Calculated properties

optB86b-vdW gives the Ba-Zn compound Ba$_2$Zn$_3$ (C2/m) a density of states within about 0.4 eV of the Fermi level of 0.695 states/eV per atom.
DFT (PBEsol) gives CILaN$_2$ (P2$_1$/m) a volume of 17.9 Å³ per atom.
MACE-MPA-0 (machine-learned potential) predicts that AgF$_6$Si (P$\bar{1}$) has a lowest optical phonon at the zone centre (negative if imaginary) of 76.98 cm⁻¹.
LDA+SOC predicts that tetragonal WNbGeSi<sub>3</sub> (No. 123) has a density of states within about 0.4 eV of the Fermi level of 0.259 states/eV per atom.
r2SCAN+rVV10 predicts that In$_2$SbScTe$_6$ (Pm) has a density of 5.658 g/cm³, a mean distance to the nearest neighbour of 2.836 Å, a lattice constant a of 7.563 Å, a lattice constant b of 4.326 Å, a lattice constant c of 10.71 Å and a β of the conventional cell of 103.2 °.
BEEF-vdW gives HgO$_2$ (mercury oxide) (Pa$\bar{3}$) (at 15 GPa) a density of states within about 0.4 eV of the Fermi level of 0.222 states/eV per atom.
r2SCAN meta-GGA gives La$_3$GaO$_6$ (lanthanum gallium oxide) (Cmc2$_1$) (at 12 GPa) a volume of 14.6 Å³ per atom.
HISS predicts that YPdP (P63/mmc) (+3% biaxial strain in the (0001) plane, other dimensions held) (remark: doubtful: the k-mesh, or the interpolation on it, may be too coarse) has a density of states within about 0.2 eV of the Fermi level of 0.225 states/eV per atom.
r2SCAN+D3(BJ)-ATM predicts that MgZn5O6 (P-3m1) (at 6 GPa) has a static dielectric constant of 17.4.
HSE06+D3(BJ) gives WVS2Se2 (P-6m2) a shear modulus (Hill average) of 47.57 GPa, a Young's modulus (Hill average) of 115.8 GPa, an elastic constant C11 of 221.5 GPa, an elastic constant C12 of 61.54 GPa, an elastic constant C13 of 12.61 GPa and an elastic constant C33 of 83.61 GPa.
HISS predicts that Ti2MoAlN2 (Imm2) (at 16 GPa) has a volume of 10.9 Å³ per atom.
WC gives theta-MnN (I4/mmm) (+1.6% biaxial strain in the (001) plane) a magnetic moment of 0.00 μB per atom.
rSCAN predicts that Co2NiSi6 (P-3m1) has a density of states within about 0.2 eV of the Fermi level of 0.209 states/eV per atom.
DFT (PBEsol) gives SrPbF6 (R-3) (remark: doubtful: two programs disagree under PBEsol) a static dielectric constant of 18.0.
r2SCAN meta-GGA gives Y2Hf2O7 (C2/m) a formation energy of -3.75 eV per atom.
DFT-LDA gives Ti$_6$Al$_2$N (titanium aluminum nitride) (Fm$\bar{3}$m) a density of states within about 0.2 eV of the Fermi level of 1.316 states/eV per atom.